Computed values

Compound & Symmetry & Case & Theory & Remark & Result \\
\hline
Ti3SiC2 & P63/mmc & Pd migration by the vacancy mechanism, on Si's site, paired with a vacancy of Si & r²SCAN & this method missed its lab check; diffusion in real samples may be far faster & equilibrium-vacancy diffusion activation energy with μ_Si set to bulk Si 2.78 eV \\
unsupported (0001) nanosheet of 6 cation layers taken from the wurtzite polymorph of GaN (P6_3mc) & - & (2×2) cell, Cl⁻(ads) on the + face, H⁺(ads) on the − face, 2 of each per 35 Å² & r2SCAN+rVV10 & not checked against measurements & avg. cation Bader charge, cation layer no. 1 from positive polar face 1.60 e; avg. cation Bader charge, cation layer no. 2 from positive polar face 1.62 e; avg. cation Bader charge, cation layer no. 3 from positive polar face 1.63 e; avg. cation Bader charge, cation layer no. 4 from positive polar face 1.63 e; avg. cation Bader charge, cation layer no. 5 from positive polar face 1.63 e; avg. cation Bader charge, cation layer no. 6 from positive polar face 1.64 e \\
Pca2_1 ZrO$_2$ (101) slab in vacuum (8 cation layers) & - & bulk P along [001], NH$_3$ surface density of 3 per 37 Å² on each of the two faces & one-shot HSE06 on r2SCAN+rVV10 orbitals and geometries & not checked against measurements; the bare film is only metastable; it may have no barrier to the lower form; sensitive to the arrangement of H; only metastable & shift in bulk-based ionization potential from the bare-slab value (averaged over both surfaces) -1.99 eV \\
ZrHfO$_4$ & Pc & $\mathrm{Ta_{Hf}}$–$\mathrm{H_{i}}$ complex, ordered alloy, lowest-energy configuration for each charge state & DD-r2SCAN & the supercell may bias an open shell's anisotropy; not checked against measurements & sensitivity of the defect formation energy to biaxial tensile strain in the (001) plane, charge state -1, electron chemical potential at the VBM 56 meV/%; strain derivative of the defect formation energy under uniaxial tension along [100], charge state -1, Fermi level at the VBM 52 meV/% \\